First-principles data

Formula	Method	Remark	Nearest-neighbor Fe-Fe distance [Å]
the Σ5 (110)/(7-10)[001] asymmetric tilt grain boundary in bcc Fe	DFT (r2SCAN)	r2SCAN probably overstates its magnetism	2.39